Simulation summary

tetragonal InGa2ScN4 (P-42m) | PBE | calculated electronic band gap: 1.80 eV
TiO2 (P3221), (10-11) surface, 7.8 Å film | PBEsol | calculated electronic band gap: 3.45 eV [experiment: bulk TiO2 (anatase, I41/amd): band gap 3.2 eV (bulk value)]
orthorhombic Ni2InSb (Pmn2_1) | r2SCAN | calculated electronic band gap: 0.00 eV
alpha-quartz silica | PW91 | calculated electronic band gap: 5.91 eV [experiment: band gap 9.0 eV (quartz, approximate)]
W2Te3S, sheet | RPBE (remark: doubtful: the gap is so narrow that the bands may be crossed or inverted) | calculated electronic band gap: 0.05 eV
zinc-blende copper(I) chloride | r2SCAN+D3(BJ) | calculated electronic band gap: 0.86 eV [experiment: band gap 3.42 eV (zincblende, 4 K, exciton absorption series)]
trigonal Cd2SSe (P3m1) | HSE06 | calculated electronic band gap: 1.66 eV
quartz-type germania, (0001)-oriented surface, 7.6 Å thick film | HSE06@PBE | calculated electronic band gap: 4.55 eV [experiment: bulk GeO2 (hexagonal, quartz type, P3121): band gap 6.6 eV]
monoclinic BaZrFe4P4 (C2/m) | PBEsol | calculated electronic band gap: 0.00 eV
diamond cubic Si (Fd-3m), (001) surface, 6.8 Å film, hydrogen-capped | HSE06 | calculated electronic band gap: 2.41 eV [experiment: bulk Si (diamond, Fd-3m): band gap 1.17 eV]
cubic Mo4GaS8 (F-43m) | AM05 | calculated electronic band gap: 0.00 eV
orthorhombic BAl2InSb2As2 (Amm2) | r2SCAN | calculated electronic band gap: 0.00 eV
orthorhombic WMoO6 (Pmc2_1) | optB86b-vdW | calculated electronic band gap: 1.43 eV
In2Al2N3As (Cm), (010) surface, 8.8 Å film | PBEsol | calculated electronic band gap: 0.58 eV
Al2S3 (R-3c) | HSE06 | calculated electronic band gap: 3.40 eV [experiment: Al2S3 (wurtzite): band gap 4.1 eV (298 K)]
rhombohedral yttrium orthoaluminate (R-3c) | GW (G0W0 from PBE) | calculated electronic band gap: 7.06 eV